perovskite potassium copper trifluoride (space group No. 140)
functional: PBEsol+U, of the electrons alone, at long wavelengths
double refraction: 0.065
RI: 1.626